Calculated properties

B diffusion along the coherent interface of W(001) with TiN(001), near-coincidence 1:1 cell, rotated through 0°, TiN layer under 5.9% and 5.9% in-plane strain / PBEsol (remark: the same calculation in r2SCAN missed its lab check; an idealized interface) / energy difference between substitutional B and the most stable state of B there 1.86 eV / energy of interstitial B above the most favourable B configuration there 0.00 eV
B diffusion along the coincidence interface of Mo(110) with Si-terminated 3C-SiC(111), near-coincidence 6:5 cell, rotated through 19.5°, SiC layer under 2.3% and 0.2% in-plane strain / r2SCAN (remark: this method missed its lab check; an idealized interface) / energy difference between substitutional B and the most stable state of B there 0.69 eV